Computed values

According to r2SCAN with HSE06 band edges, Al incorporated on the Mg sublattice (Al_Mg) in magnesium orthovanadate in #166 has a ZPL for capture of a valence-band hole (initial charge state 0) of 4.00 eV, a lattice reorganization energy λ (h⁺ capture, initial q = 0) of 0.33 eV, a PL peak position for radiative hole capture by the 0 charge state of 3.66 eV and a photoluminescence linewidth at room temperature for recombination of a valence-band hole with the defect in charge state 0 of 0.31 eV.

At the hybrid DFT (HSE06) level, Li on the Hg site (Li_Hg) in CsLiHgS2 in #67 shows a transition level ε(1+/1-) measured from the VBM of 1.23 eV and a transition level ε(1+/1-) measured down from the CBM of 2.26 eV.

According to r2SCAN+rVV10, CaAu2GeS4 in I222 has a layer exfoliation energy of 25.2 meV/Å², an energy per atom required to isolate a layer from the bulk of 137 meV atom⁻¹, a monolayer ionization energy of 6.24 eV and a monolayer electron affinity of 3.82 eV.

At the DFT (r2SCAN) level, an Y2Fe2Si2C(2 0 -1) slab in #12 (Si-terminated, with Fe beneath) shows a surface energy per unit area of 1.9 J m⁻².

According to hybrid DFT (HSE06), Ru incorporated on the Zr sublattice (Ru_Zr) in zirconia in #137 (remark: further charges may be stable) has a transition level ε(0/1-) measured from the VBM of 2.83 eV, a transition level ε(0/1-) measured down from the CBM of 2.88 eV, a transition level ε(1-/4-) measured from the VBM of 4.19 eV and a transition level ε(1-/4-) measured down from the CBM of 1.52 eV.

According to r2SCAN with HSE06 band edges, Mg on In's site in ZnInGaO4 in R3m has a number of unpaired electrons in the +1 charge state of 0.00, a number of unpaired electrons in the 0 charge state of 1 and a number of unpaired electrons in the -1 charge state of 0.00.

At the DFT (r2SCAN) level, the B-O pair (B_Ge–O_i) in zinc blende Si0.5Ge0.5 (chemically ordered alloy) shows an association energy ((B_Ge–O_i)[1-] formed from B_Ge[1-] + O_i[0], isolated defects minus complex) of 0.78 eV.

At the r2SCAN with HSE06 band edges level, Cl incorporated on the O sublattice (Cl_O) in SrBiO3 in #15 (Wyckoff position 8f (0.08, 0.23, 0.06), chemical potentials set by the host's decomposition products) (remark: further charges may be stable) shows a midgap formation energy of 2.29 eV.

According to r2SCAN with HSE06 band edges, a Mg vacancy (V_Mg) in Ag2MgSiSe3S in #8 (under the most favorable growth conditions for the defect) (remark: further charges may be stable) has a midgap formation energy of 0.44 eV.

At the r2SCAN+rVV10 with HSE06 band edges level, In incorporated on the Cd sublattice (In_Cd) in ordered Cd0.5Zn0.5Se in #8 (Wyckoff position 2a at (0, 0, 0), chemical potentials most favourable to the defect) shows an E_f(q = +1, EF = E_VBM) of -1.15 eV, an E_f(q = 0, EF = E_VBM) of 0.68 eV and an E_f(q = -1, EF = E_VBM) of 3.30 eV.

According to r2SCAN with HSE06 band edges, F incorporated on the O sublattice (F_O) in BaGeSi3O9 in #188 (Wyckoff position 12l (0.1, 0.43, 0.11)) has a ZPL for capture of a valence-band hole (initial charge state -1) of 4.40 eV, a lattice reorganization energy λ (h⁺ capture, initial q = -1) of 2.87 eV, a PL peak position for radiative hole capture by the -1 charge state of 1.53 eV and a photoluminescence linewidth at room temperature for recombination of a valence-band hole with the defect in charge state -1 of 1.02 eV.

At the r2SCAN+rVV10 level, platinum disulfide in #164 shows a monolayer electron affinity of 4.62 eV, a geometric thickness of one layer (without vdW radii) of 2.49 Å, a single-layer strain on separation from the parent crystal of -0.8 %, a stacking period per layer in the parent crystal of 5.13 Å and a nearest atom-pair distance across the interlayer gap of 3.37 Å.

According to r2SCAN+U, a random solid solution of GdTi0.375V0.625O3 in #62 has a cell volume per atom of 12 Å3/atom.

At the r2SCAN+rVV10 level, the (0001) surface of HfW2O8 in P-3m1 (ending in O over W, from the bulk band edges) shows a conduction band minimum below the vacuum level of 5.2 eV.

According to DFT (r2SCAN), a dilute Ge solute in L10 NiPt in P4/mmm (remark: it replaces Ni) has a solution enthalpy at the solid solubility limit of 0.25 eV and a solute-induced volume change of 4.0 Å³ per solute atom.

According to r2SCAN+rVV10 with HSE06 band edges, F on Te's site in Mg4TeSe3 in R3m (in the growth that favours it most) has a midgap formation energy of 0.78 eV.